Simulation summary

With hybrid DFT (HSE06), we obtain for the (110) surface plane of MgNi$_2$H$_3$ (space group #64) (film thickness 6.0 Å) (remark: doubtful: it includes the strain energy of another functional's geometry) a surface energy of 0.96 J/m2. With r²SCAN+rVV10, we obtain for a Ga atom occupying a Co lattice site in Co$_2$CuAl$_2$ (space group #166) (1-in-14 replacement) (remark: doubtful) a net spin moment of the cell of 19.61 μB. Calculations on rutile hafnium oxide (space group #136) with DFT (r2SCAN) (remark: doubtful: two programs disagree under PBEsol) yield a bulk modulus of 227 GPa. Measurements on HfO2 (PbCl2 type, Pnma) find a bulk modulus of 340 GPa. With DFT-PBEsol, we obtain for the (100) surface plane of LaIr$_2$In$_2$ (space group #139) (film thickness 4.3 Å) a density of states within about 0.2 eV of the Fermi level of 0.526 states/eV per atom.